Computed values

Formula & System & Method & Remark & Result \\
\hline
TaCl$_{5}$ on the bare platinum (111) surface & intact molecule, surface coverage 0.94 nm^-2 & rev-vdW-DF2 & - & length of the shortest adsorbate-to-surface Ta-Pt bond 2.55 Å \\
bond scission step SiH$_{3}$CH$_{3}$* → SiH$_{2}$CH$_{3}$* + H* on the Ni/Si-terminated (111) facet of NiSi at an initial coverage of 6.9 Cl* per nm² & lateral cell area: 1.16 nm² & rev-vdW-DF2 & not checked against measurements; the layer rearranges into a higher form than its reference, and a lower one may exist & surface reaction energy ΔE, each adsorbate in its own cell -0.19 eV \\
adsorbate-free amorphous InGaZnO$_{4}$ & reaction SiH(NMe2)3 → SiH(NMe2)2* + NMe2* (dissociative adsorption), lateral cell size 1.16 nm² & RPBE//r²SCAN+rVV10 & r2SCAN+rVV10 missed its lab check on barriers; a higher saddle may lie on the way; one patch of a glass that a learned potential made & activation energy from the adsorbed state 1.16 eV; transition-state energy relative to the separated reactants 0.71 eV; activation energy of the backward reaction 0.42 eV \\
reaction Rh(CH2CHCHCH2)(Cp)* → Rh(cyclo[CCHCHCHCH])(CH2CHCHCH2)* + H* on Rh(111) precovered with 12.7 H per nm² & lateral cell area: 1.57 nm² & rev-vdW-DF2 & this method missed its lab check on clean surfaces' barriers; an adsorbate's ring lies on the surface, and has nearly left its metal; an adsorbed state may be short-lived; the barrier may be too high, as the path starts above the reactants' lowest state & forward barrier E$_{a}$,fwd, referenced to the adsorbed reactant 1.47 eV \\
the reaction N(CH3)2* → CH3NCH2* + H* on Si-terminated TaSi2(10-12) precovered with 11.8 Si per nm² & 1.53 nm² cell & RPBE//rev-vdW-DF2 & not checked against measurements & surface reaction energy ΔE, each adsorbate in its own cell -0.10 eV \\
amorphous phase of In-Ga-Zn-O with 2:1:3 cation stoichiometry & O atom (bonded to 1 Ga and 2 Zn; 2.87 Å from the defect) at an O vacancy holding one H (charge +1; as H on metal; the missing O was bonded to 1 Ga and 2 Zn; nearest metals Ga at 1.8 Å, Zn at 1.9 Å, Zn at 2.1 Å, Zn at 2.9 Å and Ga at 3.3 Å) & LAK on r²SCAN geometries & such values missed their lab check; a learned potential made the glass & ¹⁷O NMR quadrupolar coupling parameter C_Q 3.59 MHz \\
V_N–F complex near the pseudomorphic Al$_{0.25}$Ga$_{0.75}$N/GaN(0001) interface & 1.0 Å into the Al0.25Ga0.75N from interface 1, the Ga face, (0001), of GaN against Al0.25Ga0.75N & HISS & one site in one model; shallow levels aren't counted & equilibrium charge state with E$_{F}$ = E$_{VBM}$ of GaN 2 e; stable charge q at the GaN conduction-band edge Fermi level position 0.00 e \\
wurtzite AlN with Zn on 16.7% of the cation sites and Ti on 16.7% of the cation sites & (0001) film at -3% biaxial strain, one quasi-random Al32Zn8Ti8N48 cell, lowest unconstrained path found for polarization reversal in 48 formula units & r²SCAN+rVV10 & not checked against measurements & ΔE$_{sw}$ (switching barrier) 89.6 meV per formula unit \\